{"compound": "ordered In0.5GaAl0.5O3", "space_group": "R3", "method": "SevenNet-0 (machine-learned potential)", "remark": "without LO-TO splitting", "highest Γ-point phonon frequency [cm-1]": 641}
{"compound": "MnTe", "space_group": "Fm-3m", "method": "HSEsol", "remark": "not the ground state", "magnetic moment [μ_B/atom]": 2.5}
{"compound": "PbSc2B2O7", "space_group": "R32", "system": "-2% uniaxial strain along [0001]", "method": "DFT (r2SCAN)", "calculated minimum direct energy gap [eV]": 4.682}
{"compound": "TiMn2Pd3", "space_group": "P31m", "method": "DFT (PBE)", "magnetic moment [μ_B/atom]": 0.8}
{"compound": "TiNiSi4", "space_group": "Amm2", "method": "SevenNet-l3i5 (machine-learned potential)", "atomic volume [Å^3/atom]": 13}
{"compound": "AgNaF2", "space_group": "R-3m", "method": "PET-MAD-S 1.6 (machine-learned potential)", "GH [GPa]": 10.61, "E_Hill [GPa]": 30.02, "elastic stiffness c11 [GPa]": 73.79, "elastic stiffness c12 [GPa]": 40.38, "elastic stiffness c13 [GPa]": 51.97, "elastic stiffness c33 [GPa]": 111.7}
{"compound": "SnGeSe4", "system": "sheet", "method": "HSE06+D3(BJ)", "calculated E_gap [eV]": 0.9}
{"compound": "ScVSe2Te2", "space_group": "P-6m2", "method": "DFT (LDA)", "remark": "doubtful: it includes the strain energy of another functional's geometry", "E_form [eV per atom]": -0.7}
{"compound": "ordered Sn1.5Ge0.5SiN4", "space_group": "Pm", "system": "P = 4 GPa", "method": "HSE06@PBE", "calculated minimum direct energy gap [eV]": 2.666}
{"compound": "InFeO3", "space_group": "P63/mmc", "method": "SCAN", "N(E) within ~0.2 eV of EF [states/eV per atom]": 0.264, "spin polarisation near the Fermi level [%]": 41.29, "maximum local spin moment [Bohr magnetons]": 4.019}
{"compound": "ordered AlAs0.5Sb0.5", "space_group": "P3m1", "system": "+3% uniaxial deformation along [1-100]", "method": "DFT (PBE)", "average strain perpendicular to the loading direction [%]": -0.674}
{"compound": "Na12Hg2CuAgO8", "space_group": "Amm2", "method": "MACE-MPA-0 (machine-learned potential)", "atomic volume [Å^3/atom]": 19}
{"compound": "Ta2NbPO10", "space_group": "Pm", "method": "DFT (r2SCAN)", "atomic volume [Å^3/atom]": 13}
{"compound": "ordered W0.25Mo0.75S0.75Se1.25", "space_group": "P3m1", "system": "(0001) in-plane biaxial strain of +1.6%", "method": "rev-vdW-DF2", "remark": "doubtful: the gap is so narrow that the bands may be inverted", "me* [m_e]": 0.74}
{"compound": "MgZnO2", "space_group": "Cm", "system": "-1% biaxial strain in the (010) plane", "method": "DFT (PBEsol)", "strain energy [meV per atom]": 1.462, "average in-plane normal stress (+ tensile, − compressive) [GPa]": -1.636}
{"compound": "Ni3AgN", "space_group": "Pm-3m", "method": "DFT (PBEsol)", "atomic volume [Å^3/atom]": 11}
{"compound": "Au5HBr4", "space_group": "I4/mmm", "method": "PBE+D3(BJ)", "remark": "doubtful", "cell length c [angstrom]": 4.089}
{"compound": "antifluorite Na2Se", "space_group": "Fm-3m", "method": "DFT (PBEsol)", "remark": "without LO-TO splitting", "highest Γ-point phonon frequency [cm-1]": 179}
{"compound": "RuFe3Si4", "space_group": "R3", "system": "(0001) in-plane biaxial strain of +1%", "method": "PET-OMat-S (machine-learned potential)", "remark": "without LO-TO splitting", "highest Γ-point phonon frequency [cm-1]": 457}
{"compound": "Sn3V2O8", "system": "sheet, +3.6% biaxial strain in its plane", "method": "r2SCAN+rVV10", "electron affinity (EA) [eV]": 3.5}
{"compound": "Hf2N2O", "space_group": "Cmc21", "method": "DFT (r2SCAN)", "atomic volume [Å^3/atom]": 20}
{"compound": "orthorhombic NiGe", "space_group": "Pnma", "method": "DFT (LDA)", "E_form [eV per atom]": -0.3}
{"compound": "RuCoIr", "space_group": "P3m1", "method": "MACE-MPA-0 (machine-learned potential)", "remark": "not the ground state", "GH [GPa]": 167.8, "E_Hill [GPa]": 421.2, "elastic stiffness c11 [GPa]": 583.7, "elastic stiffness c12 [GPa]": 199.3, "elastic stiffness c13 [GPa]": 137.1, "elastic stiffness c33 [GPa]": 488.4}
{"compound": "WReCo2P2", "space_group": "Pmn21", "method": "DFT (PBE)", "atomic volume [Å^3/atom]": 12}